First-principles data

Compound  Case  Method  Remark  Result
bare amorphous HfO2  S atom (in SH; bonded to H, and to Hf of the surface; accepting an H bond from O) of reacted H2S (split into SH (on Hf) and H (on O)), coverage 0.84 per nm²  PBEsol ΔSCF on r2SCAN+rVV10 geometries  its lab check passed, but had no case like this; one small patch, and a learned potential made the glass; other products may be lower  core-level S 2p3/2 binding energy (from the vacuum level of the adsorbate-free surface, calibrated to one measured line) 166.98 eV
bare Mo(110)  S atom (bonded to 4 Mo of the surface) of adsorbed atomic S, coverage 0.89 per nm²  r2SCAN ΔSCF on r2SCAN+rVV10 geometries  -  core-level S 2p3/2 binding energy (from the Fermi level, calibrated to one measured line) 161.61 eV